Q: What does SCAN+rVV10 give for OsLaSi3 [#107] (biaxial ε∥ = -3%, (001) plane)?
A: The calculated band gap is 0.0 eV.

Task: estimate the MACE-MPA-0 (machine-learned potential) result for Lu3CuO6 [P-1].
Answer: bulk modulus 156 GPa

Task: estimate the GGA-PBEsol result for YLi2RbCl6 [#148].
Answer: bulk modulus 16 GPa

Task: estimate the r²SCAN result for Li2SiSe3 [#44] (remark: without LO-TO splitting).
Answer: highest zone-center phonon frequency 482 cm⁻¹

Task: estimate the HSE06 result for Sc4GeO8 [#12].
Answer: calculated smallest direct gap 5.386 eV

Q: What does HSE06 give for CuCdPt2 [#99] (cell parameters taken from Pt2AuCu)?
A: The density of states within about 0.2 eV of the Fermi level is 0.327 states/eV per atom and the mean Fermi velocity is 9.867 10⁵ m/s.

Task: estimate the r²SCAN result for Ta3ZrSi2Ge2Te4 [#42].
Answer: density of states within about 0.4 eV of the Fermi level 0.369 states/eV per atom

Q: What does optB86b-vdW give for Sc2MoAl2Ga [C2/m]?
A: The density of states within about 0.4 eV of the Fermi level is 0.735 states/eV per atom.